Calculated properties

When a •N≡Ga2Al dangling bond with an added F, near the interface of Si3N4 on polar-face Al0.25Ga0.75N (Si3N4/Al0.25Ga0.75N interface 2, nitrogen-polar (000-1) orientation of the Al0.25Ga0.75N, 1.1 Å into the Al0.25Ga0.75N) is calculated with r²SCAN (remark: one site in one model; the site was built around H, so may be tight; a lower structure may be missing; the passivant doesn't stay bonded at the defect; the defect moves or rebonds away from this site; not checked against measurements), the E_bind(F) w.r.t. F_i 6.0 Å into Al0.25Ga0.75N, positive if bound, E_F = E_midgap of Al0.25Ga0.75N is 0.80 eV and the F trapping energy relative to the F interstitial 6.0 Å into Al0.25Ga0.75N (positive = bound), E_F = E_C of Al0.25Ga0.75N is 0.74 eV.